Computed values

N(CH₃)₂* → CH₃NCH₂* + H* step on the (001) face of Al/Cu-terminated η2-CuAl, indexed with b < c < a | harmonic transition-state theory on optB88-vdW//rev-vdW-DF2 (remark: the same calculation in rev-vdW-DF2 missed its lab check on barriers; the barrier may be too low, as DFT didn't follow the whole path) | log10(k_1/s⁻¹), forward step, T = 200 °C: 5.7 | log10(k_1/s⁻¹), forward step, T = 300 °C: 7.0 | log10(k_1/s⁻¹), forward step, T = 400 °C: 7.9 | log10 of the reverse rate coefficient in s⁻¹ per surface site at 300 °C, for unit coverages of the reacting species: 6.3
bare RuAl(110), ordered monolayer of the carboxylic acid C13H23F3O2 (R-COOH → RCOO* + ½ H2, R = 12,12,12-trifluorododecyl), 3.99 molecules per nm², 1 per cell | r2SCAN+rVV10 on rev-vdW-DF2 geometries (remark: not checked against measurements; r2SCAN+rVV10's magnetism here may be an artefact) | ΔE_rxn per molecule (vs uncoated surface + gas, negative if favourable): -2.34 eV | substrate work function before coating: 4.81 eV
unpassivated (110) face of rutile-structured TiO₂, ordered monolayer of the sulfonic acid C18H38O3S (R-SO3H → RSO3* + H*, R = octadecyl, H* on a surface anion), molecules packed at 5.23 per nm², 2 to a cell | rev-vdW-DF2 (remark: sensitive to the slab's thickness; not every molecule is bonded to the surface; protons moved, so the layer isn't quite the equation's product) | total number of gauche linkages in the tails: 0 per cell | mean number of surface anchoring bonds: 1 per molecule | mean bond length between adsorbate O and surface Ti: 2.08 Å
alpha-quartz GeO2 in P3121, Hf on Ge's site next to a vacancy of Ge, charge -1, spin 1/2, about C1 symmetry, nucleus: Ge with 4 O at 1.70 to 1.78 Å, 4.01 Å from the atom with the most spin | r2SCAN on HSE06 geometries | ⁷³Ge NQCC (eQV_zz/h): 40.6 MHz | net spin within the atom's Voronoi cell: 0.002 electrons
atomic N adsorbed on InP(100)-(2×2), ending in P dimers with one H each, θ = 0.72 nm⁻² | r2SCAN+rVV10 (remark: not checked against measurements; at best metastable, as a reacted form is lower in r2SCAN+rVV10) | E_slab+ads − E_slab − E_ads,free: -3.97 eV | E(adsorbate/surface) − E(surface) − ½E(N₂): 0.82 eV
amorphous ternary oxide containing indium and zinc in a mole ratio of 1 to 5, O atom (bonded to 4 Zn; 3.22 Å from the defect) at an O vacancy (charge +2; the missing O was bonded to 4 Zn; nearest metals Zn at 2.0 Å, Zn at 2.1 Å, Zn at 2.3 Å, Zn at 2.5 Å and Zn at 3.3 Å) | HSE06 on r2SCAN geometries (remark: such values missed their lab check; a learned potential made the glass; includes a lasting rearrangement of the glass) | ¹⁷O quadrupole coupling C_Q (eQV_zz/h): -2.30 MHz
parallel bilayer of H-WTe2 on PtS2 in AbC AbA stacking, sites labeled bottom to top, uppercase for anions and lowercase for cations, strained to the same lattice parameter | LDA (remark: not checked against measurements) | E_v vs. top-surface vacuum level: -4.983 eV | E_CBM − E_vac (top side): -4.266 eV
amorphous In-Zn oxide (In:Zn = 1:2), H atom (of a hydroxyl; nearest O at 0.976 and 1.90 Å; its O has Zn at 1.97 Å (which has 4 O), Zn at 2.19 Å (5 O)) at interstitial H (charge -1; as a hydroxyl; nearest metals Zn at 2.4 Å, Zn at 2.5 Å, Zn at 2.5 Å, Zn at 2.5 Å and In at 3.1 Å) | LAK on r2SCAN geometries (remark: such values missed their lab check, which had only other elements; a learned potential made the glass; it may ionize in a larger cell; metals trap two of the electrons, and in HSE06 such forms are almost never as stable as charge +1; includes a lasting rearrangement of the glass) | C_Q (e²qQ/h) of ²H: 0.259 MHz | quadrupolar asymmetry parameter η_Q: 0.07